First-principles data

With HSE06, we obtain for LiScS2 (space group Cm, no. 8) a calculated direct band gap of 2.47 eV.
With r²SCAN+U+rVV10, we obtain for V3TeI7 (space group Cm, no. 8) a volume per atom of 33.2 Å^3/atom.
With PBE, we obtain for CaMoSiN4 (space group I-4, no. 82) a crystal density of 3.38 g/cm³, a signed distance to the hull of all other phases (positive above) of 84 meV/atom and a cohesive energy per atom of 5.62 eV atom⁻¹.
With PBEsol+DMFT at 600 K, paramagnetic, we obtain for NaBiCu2O4 (space group Fmm2) (double counting: following, kelvin: 600) a calculated paramagnetic-phase band gap from dynamical mean-field theory of 0.4 eV, a maximum persistent local magnetic moment along one axis in the paramagnetic state (DMFT) of 0.7 Bohr magnetons and a maximum root-mean-square z component of the instantaneous local moment in DMFT of 0.90 Bohr magnetons.
With r²SCAN, we obtain for Cu4TiS4 (space group I-42m, no. 121) a bulk modulus B_0 of 74 GPa.
With r²SCAN+rVV10, we obtain for MgBe2N2 (space group P-3m1, no. 164) a calculated direct band gap of 5.85 eV.
With r²SCAN+rVV10, we obtain for chalcopyrite LiInSe2 (space group I-42d, no. 122) a calculated direct band gap of 2.11 eV. Measurements on LiInSe2 (Pna21) find a band gap of 2.86 eV.
Calculations on Zr2Ir7Ge (space group I4/mmm, no. 139) with PBE yield an E_form of -0.60 eV atom⁻¹.
Calculations on RaIrF6 (space group R-3, no. 148) with r²SCAN yield a crystal density of 7.31 g/cm³, a signed distance to the hull of all other phases (positive above) of -137 meV/atom and a cohesive energy per atom of 4.44 eV atom⁻¹.
Calculations on Cs3N2Br9 (space group Cm, no. 8) with HSE06 yield a calculated bandgap energy of 2.51 eV.
With r²SCAN, we obtain for Co7Ge (space group P-6m2) a maximum atomic magnetic moment μ_max of 1.94 Bohr magnetons, a spontaneous magnetization of 1.57 T, an absolute spin polarisation at the Fermi level of 67 % and an energy gain of the FM state over the most stable alternative spin configuration of 114 meV per magnetic atom.
Calculations on Nb7S12 (space group Pm, no. 6) with PBE yield a crystal density of 4.85 g/cm³, a signed distance to the hull of all other phases (positive above) of -3 meV/atom, a cohesive energy per atom of 5.66 eV atom⁻¹ and a Fermi-level density of states of 0.30 per eV per atom.
Calculations on LuHfF7 (space group P21, no. 4) with r²SCAN yield an E_form of -4.21 eV atom⁻¹.
Calculations on Mg3SiS4Br2 (space group P-1, no. 2) with r²SCAN yield an E_form of -1.42 eV atom⁻¹.
Calculations on Ba2SbI (space group Fm-3m, no. 225) with r²SCAN yield an E_form of -1.57 eV atom⁻¹.
Calculations on MoO3 (space group Pm, no. 6) with HSE06 yield a calculated bandgap energy of 0.08 eV. As measured, MoO3 (α) has a band gap of 3.0 eV (approximate, reported values vary from 2.7 to 3.2 eV).